Mo$_{4}$O$_{11}$ [Pmc2$_{1}$, orthorhombic]
functional: r2SCAN+U
spin polarization ratio at the Fermi energy (absolute value): 5 %